| crystal | space group | theory | absorption cross section per particle volume (C_abs/V) for a small sphere immersed in water, 400 to 700 nm [μm²/μm³] | absorption cross section per particle volume (C_abs/V) for a small sphere immersed in water, 700 to 1350 nm [μm²/μm³] |
|---|---|---|---|---|
| In2Ni | Fm-3m | r²SCAN | 14 | 5.8 |